Calculated properties

When a surface W atom (bonded to 10 W, and to N of the adsorbate; 0.1 Å above the adsorbate-free surface's top heavy atom; one of 4 alike) beside the adsorbed product of the step Ta(NMe2)5 → Ta(NMe2)4* + NMe2* on clean W(110) (adsorbed at an areal density of 0.88/nm²) is calculated with RPBE ΔSCF on r2SCAN+rVV10 geometries (remark: its lab check passed, but had no case like this; the product may have lower forms), the W 4f7/2 binding energy (referenced to the Fermi level, calibrated to one measured line) is 31.28 eV and the ΔE_B(W 4f7/2) relative to the substrate line is -0.11 eV.